| Formula | Space group | Case | Theory | a-axis lattice constant [Å] | Lattice parameter b [Å] | Lattice parameter c [Å] |
|---|---|---|---|---|---|---|
| CaPdIn | Pnma | axes b < a < c | DFT (r2SCAN) | 7.302 | 4.403 | 8.443 |